DFT results

compound; space group; case; method; result
BiCoTlCl₆; P312; S_Cl, on 1 of 18 sublattice sites; DFT-HSE06; "lattice constant a 6.803 Å; lattice constant c 7.162 Å; mean distance from the doped site to its 2 nearest neighbours 2.528 Å; change in volume per atom -0.021 %"
ZrCu₂S₃; -; Se_S (next to 2 Cu and 2 Zr) in a sheet, on 1 of 18 sublattice sites; DFT-r2SCAN; "lattice constant a 3.662 Å; lattice constant b 11.00 Å; height between the outermost atoms 3.202 Å; mean distance from the doped site to its 4 nearest neighbours 2.567 Å; change in area per atom 0.282 %"